First-principles data

compound	case	functional	remark	mean bond length of O bound to 4 cations (at the surface) [Å]	mean Bader charge of O bound to 4 cations (at the surface) [e]
freestanding Ga2O3 membrane with (001) faces and 6 cation layers, taken from the β polymorph (C2/m)	clean surfaces, biaxial strain ε = -2%, indices of the 12.2 × 3.0 × 5.8 Å bulk cell	r²SCAN+rVV10	not checked against measurements	2.05	-1.30